First-principles data

Within DFT (PBEsol), Au4 Sc1 V1 (P4/mmm) is found to have a density of electronic states g(E) within roughly 0.2 eV on either side of the Fermi level of 0.490 states/eV per atom, a DOS spin polarization near EF of 36.21 %, a Hill shear modulus of 52.48 GPa, a Hill Young's modulus EH of 141.6 GPa, an elastic stiffness coefficient c11 of 179.0 GPa and an elastic stiffness coefficient c12 of 159.4 GPa.
Within optB86b-vdW, Ga1 Mn2 Mo1 (Fm-3m) (remark: doubtful) is found to have a density of electronic states g(E) within roughly 0.2 eV on either side of the Fermi level of 1.060 states/eV per atom, a mean Fermi velocity ⟨vF⟩ of 1.984 10⁵ m/s, a DOS spin polarization near EF of -5.90 % and a largest local spin magnetic moment μ_spin of 2.785 μB.